First-principles data

When Br$_{2}$ClCsPb (space group P4/mmm, no. 123) is calculated with SevenNet-l3i5 (machine-learned potential), the enthalpy of formation is -1.45 eV/atom.

When W3MoSe8 (space group P-6m2) is calculated with RPBE (remark: doubtful: it includes the strain energy of another functional's geometry), the enthalpy of formation is -0.49 eV/atom.

We ran PBE on CV$_{4}$ (space group Pm-3m, no. 221) and found that its enthalpy of formation is -0.14 eV/atom.

When Al$_{5}$As$_{2}$Sb$_{3}$ (space group I-4m2, no. 119) is calculated with optB88-vdW (remark: doubtful: it includes the strain energy of another functional's geometry), the enthalpy of formation is -0.39 eV/atom.

When Fe$_{2}$Si (space group P-3m1, no. 164) is calculated with PET-OMat-S (machine-learned potential), the enthalpy of formation is -0.38 eV/atom. Measurements on Fe2Si (phase not stated) find a formation enthalpy of -77.9 kJ/mol.

We ran PBE on Au$_{3}$BiIn$_{2}$ (space group C2/m, no. 12) and found that its enthalpy of formation is -0.05 eV/atom.

We ran SevenNet-0 (machine-learned potential) on CN$_{2}$SSr$_{6}$ (space group P4/mmm, no. 123) and found that its enthalpy of formation is -0.32 eV/atom.

When HfZr2WBr12 (space group R-3m) is calculated with LDA, the enthalpy of formation is -1.17 eV/atom.

We ran rSCAN on HfMoN$_{2}$W$_{2}$ (space group P4mm, no. 99) (remark: doubtful: it includes the strain energy of another functional's geometry) and found that its enthalpy of formation is -0.72 eV/atom.

We ran SevenNet-0 (machine-learned potential) on Zn6PAs3 (space group R-3m) and found that its enthalpy of formation is -0.03 eV/atom.

When CoFeReTi (space group P4mm, no. 99) is calculated with MACE-MPA-0 (machine-learned potential) (remark: doubtful: it relaxed to a cell whose proportions differ from the given one's by over 8%), the enthalpy of formation is -0.05 eV/atom.

We ran PBEsol on Fe$_{3}$MoO$_{12}$Sr$_{4}$ (space group P4/mmm, no. 123) and found that its enthalpy of formation is -2.23 eV/atom.

We ran SCAN on RuIn3 (space group P42/mnm) (remark: doubtful: it includes the strain energy of another functional's geometry) and found that its enthalpy of formation is -0.26 eV/atom.

When BiCa$_{2}$GdO$_{6}$ (space group Fm-3m, no. 225) is calculated with PBE+U, the enthalpy of formation is -2.56 eV/atom.

We ran PBEsol on Sc2Al3In3O12 (space group R3) and found that its enthalpy of formation is -2.65 eV/atom.

When AlAs$_{2}$Ga$_{3}$Sb$_{2}$ (space group Cm, no. 8) is calculated with SevenNet-0 (machine-learned potential), the enthalpy of formation is -0.26 eV/atom.

We ran rev-vdW-DF2 on Ni2PAsSe6 (space group Cm) and found that its enthalpy of formation is -0.14 eV/atom.

We ran PET-OMat-S (machine-learned potential) on MoTe$_{4}$W (space group Pmn2$_{1}$, no. 31) (remark: doubtful: it includes the strain energy of another functional's geometry) and found that its enthalpy of formation is -0.15 eV/atom.

When Ba$_{2}$O$_{9}$SrTi$_{3}$ (space group Pmm2, no. 25) is calculated with PBEsol (remark: doubtful: it includes the strain energy of another functional's geometry), the enthalpy of formation is -3.23 eV/atom.

When O$_{8}$Ti$_{3}$Zr (space group Pmm2, no. 25) is calculated with PBEsol (remark: doubtful), the enthalpy of formation is -3.13 eV/atom.

When La2ScAlO6 (space group P4/mmm) is calculated with PBE (remark: doubtful: it includes the strain energy of another functional's geometry), the enthalpy of formation is -3.38 eV/atom.

We ran r2SCAN on Co$_{2}$Fe$_{3}$Pd (space group P-3m1, no. 164) (remark: doubtful: it includes the strain energy of another functional's geometry) and found that its enthalpy of formation is -0.08 eV/atom.

We ran PBE on Si2GeP4 (space group P21/m) and found that its enthalpy of formation is 0.15 eV/atom.

When C$_{2}$HfSi (space group Pmm2, no. 25) is calculated with PBEsol, the enthalpy of formation is 0.40 eV/atom.